Computed values

Q: What does LDA give for rock-salt SnS (remark: doubtful: it includes the strain energy of another functional's geometry)?
A: The ΔE (vs. Pnma phase) is 32.43 meV atom⁻¹.

Q: What does WC give for monoclinic Sn3SiGe4 [#8]?
A: The average volume per atom is 27.3 Å^3/atom.